Simulation summary

Compound & Symmetry & System & Method & Remark & Result \\
\hline
theta-Al$_{2}$Cu & - & - & r2SCAN & doubtful: the k-mesh, or the interpolation on it, may be too coarse & average DOS within approximately ±0.2 eV of the Fermi level 0.318 states/eV per atom \\
TaVTe$_{8}$ & P422 & under biaxial strain of +3.6% in the (110) plane & PBE & - & average DOS within approximately ±0.2 eV of the Fermi level 0.282 states/eV per atom; spin polarisation near the Fermi level -5.64 %; largest local magnetic moment (spin contribution) 1.018 Bohr magnetons; ΔE vs. the undeformed cell 15.60 meV atom⁻¹; average in-plane stress (tensile positive) 2.177 GPa \\
WGeSi & Cmcm & - & LDA & doubtful & average DOS within approximately ±0.2 eV of the Fermi level 0.153 states/eV per atom \\
Cu$_{4}$Al$_{3}$ & C2/m & under biaxial strain of +2% in the (001) plane & WC & - & average DOS within approximately ±0.2 eV of the Fermi level 0.269 states/eV per atom \\
MoReSe$_{4}$ & P-6m2 & - & vdW-DF & - & average DOS within approximately ±0.2 eV of the Fermi level 0.640 states/eV per atom \\
IrZrP$_{2}$ & P4/nmm & - & PBEsol & - & average DOS within approximately ±0.2 eV of the Fermi level 0.420 states/eV per atom \\
ZnGeSi2N4 & I-4, no. 82 & at 8 gigapascals & PBEsol & - & average DOS within approximately ±0.2 eV of the Fermi level 0.101 states/eV per atom \\
PtCoB2 & P21/m & - & PBE & - & average DOS within approximately ±0.2 eV of the Fermi level 0.506 states/eV per atom \\
CoMnP & P-62m & - & PBE & - & average DOS within approximately ±0.2 eV of the Fermi level 0.521 states/eV per atom; spin polarisation near the Fermi level -34.52 %; largest local magnetic moment (spin contribution) 2.732 Bohr magnetons \\
NiCu$_{2}$Al & Cmmm & under biaxial strain of -3% in the (010) plane & rev-vdW-DF2 & - & average DOS within approximately ±0.2 eV of the Fermi level 0.482 states/eV per atom; mean carrier speed at the Fermi energy 4.991 10⁵ m/s \\
rock-salt TiN & Fm-3m & -3% uniaxial strain along [001] & PBEsol & - & average DOS within approximately ±0.2 eV of the Fermi level 0.391 states/eV per atom; mean carrier speed at the Fermi energy 7.484 10⁵ m/s; ΔE vs. the undeformed cell 18.59 meV atom⁻¹; applied uniaxial stress (σ > 0 for tension) -21.91 GPa \\
TiTaCoAl & Pmmm & applied [001]–[100] shear of +2.25% & PBE & - & average DOS within approximately ±0.2 eV of the Fermi level 1.043 states/eV per atom; mean carrier speed at the Fermi energy 3.382 10⁵ m/s; ΔE vs. the undeformed cell 1.198 meV atom⁻¹; shear stress component 1.148 GPa \\
BaCo$_{2}$ZrO$_{6}$ & P4/mmm & - & PBEsol & doubtful & average DOS within approximately ±0.2 eV of the Fermi level 0.509 states/eV per atom \\
Ni$_{3}$Cu$_{3}$Sn$_{2}$ & Pmm2 & - & PBEsol & - & average DOS within approximately ±0.2 eV of the Fermi level 0.508 states/eV per atom \\
PdReSe$_{2}$Te$_{2}$ & Pm & constrained to the PtReSe$_{2}$Te$_{2}$ lattice & AM05 & - & average DOS within approximately ±0.2 eV of the Fermi level 0.572 states/eV per atom \\
TiWRu2 & P4/mmm & - & r2SCAN & - & average DOS within approximately ±0.2 eV of the Fermi level 0.669 states/eV per atom; mean carrier speed at the Fermi energy 4.640 10⁵ m/s \\
AlB$_{3}$N$_{3}$As & P3m1 & - & r2SCAN+rVV10 & - & average DOS within approximately ±0.2 eV of the Fermi level 0.106 states/eV per atom \\
aluminum (Al) & Fm-3m & - & r2SCAN & - & average DOS within approximately ±0.2 eV of the Fermi level 0.363 states/eV per atom; mean carrier speed at the Fermi energy 15.45 10⁵ m/s \\
TaMoCo$_{6}$ & P-6m2 & - & PBEsol & - & average DOS within approximately ±0.2 eV of the Fermi level 0.959 states/eV per atom \\
SrCd & Pm-3m & - & r2SCAN & - & average DOS within approximately ±0.2 eV of the Fermi level 0.710 states/eV per atom; mean carrier speed at the Fermi energy 6.139 10⁵ m/s \\
RuCoNi2Al4 & R-3m & +1.6% biaxial strain in the (0001) plane & PBE & - & average DOS within approximately ±0.2 eV of the Fermi level 0.469 states/eV per atom; spin polarisation near the Fermi level 11.13 %; largest local magnetic moment (spin contribution) 0.796 Bohr magnetons; ΔE vs. the undeformed cell 6.812 meV atom⁻¹; average in-plane stress (tensile positive) 5.566 GPa \\
W$_{2}$GeSi$_{3}$ & Amm2 & - & r2SCAN & - & average DOS within approximately ±0.2 eV of the Fermi level 0.081 states/eV per atom \\
La2TiGaO6 & P4/mmm & - & r2SCAN & - & average DOS within approximately ±0.2 eV of the Fermi level 0.268 states/eV per atom; spin polarisation near the Fermi level 63.78 %; largest local magnetic moment (spin contribution) 0.492 Bohr magnetons \\
LaTiFe$_{4}$Si$_{4}$ & C2/m & - & BLYP & - & average DOS within approximately ±0.2 eV of the Fermi level 0.909 states/eV per atom \\
Al2NBr & P-6m2 & - & r2SCAN & - & average DOS within approximately ±0.2 eV of the Fermi level 0.093 states/eV per atom \\
GdYN$_{2}$ & P4/mmm & - & LDA & - & average DOS within approximately ±0.2 eV of the Fermi level 0.042 states/eV per atom; spin polarisation near the Fermi level 54.58 %; largest local magnetic moment (spin contribution) 6.917 Bohr magnetons \\
Al$_{2}$MnNi & P4/mmm & under biaxial strain of -1.5% in the (100) plane & PBE & - & average DOS within approximately ±0.2 eV of the Fermi level 0.454 states/eV per atom; mean carrier speed at the Fermi energy 4.414 10⁵ m/s; spin polarisation near the Fermi level -21.31 %; largest local magnetic moment (spin contribution) 2.158 Bohr magnetons; ΔE vs. the undeformed cell 4.787 meV atom⁻¹; average in-plane stress (tensile positive) -3.881 GPa \\
Zr$_{2}$Rh & I4/mcm & - & LDA & - & average DOS within approximately ±0.2 eV of the Fermi level 1.373 states/eV per atom \\
LiMgPt4 & P-6 & +2.4% biaxial strain in the (0001) plane & PW91 & - & average DOS within approximately ±0.2 eV of the Fermi level 0.536 states/eV per atom; ΔE vs. the undeformed cell 15.96 meV atom⁻¹; average in-plane stress (tensile positive) 6.546 GPa \\
HfPtTe$_{4}$ & P2/m & - & LDA & - & average DOS within approximately ±0.2 eV of the Fermi level 0.429 states/eV per atom \\
HfAuTeSe & R3m & at p = 8 GPa & PBEsol & - & average DOS within approximately ±0.2 eV of the Fermi level 0.589 states/eV per atom; mean carrier speed at the Fermi energy 5.057 10⁵ m/s \\
PbGe$_{7}$ & P3m1 & under uniaxial strain of +3.6% in the [1-100] direction, other dimensions fixed & PBE & - & average DOS within approximately ±0.2 eV of the Fermi level 0.148 states/eV per atom; applied uniaxial stress (σ > 0 for tension) 3.155 GPa \\